Q: What does r²SCAN give for YScIn₂ in Fm3̄m, cubic?
A: The volume is 24.4 Å³ per atom.

Q: What does r²SCAN give for Sc₄Co₃Ni in P4/mmm, tetragonal?
A: The absorptive part of the interband relative permittivity at 3 eV is 16 and the absorptive part of the interband relative permittivity at 5 eV is 9.2.